DFT results

4H-carborundum, defect pair of a H interstitial defect and a Mg dopant on a Si site, 4H, q = -1, Si site (4 × C at 1.88–1.89 Å) by r²SCAN (remark: such values missed their lab check) → initial-state C 1s BE shift vs. pristine bulk (one atom, 1.8 Å from defect center) -0.09 eV, initial-state C 1s BE shift vs. pristine bulk (one atom, 2.0 Å from defect center) -1.43 eV, initial-state contribution to the C 1s XPS binding-energy shift from the pristine crystal, averaged over 2 atoms 2.4 Å from the defect centre -1.60 eV, initial-state contribution to the Si 2p XPS binding-energy shift from the pristine crystal, averaged over 2 atoms 2.8 Å from the defect centre -0.31 eV, initial-state Si 2p BE shift vs. pristine bulk (one atom, 2.9 Å from defect center) -0.57 eV, initial-state Si 2p BE shift vs. pristine bulk (one atom, 3.0 Å from defect center) -0.15 eV